Simulation summary

When an O atom (bonded to 2 In, 1 Ga and 1 Zn at 1.90 to 2.26 Å) in amorphous InGaZnO4 of low density (5.53 g/cm³) (defect-free, quenched sample 7) is calculated with r2SCAN meta-GGA (remark: such values missed their lab check; a learned potential made the glass), the C_Q(¹⁷O) is 3.54 MHz and the quadrupolar asymmetry is 0.37.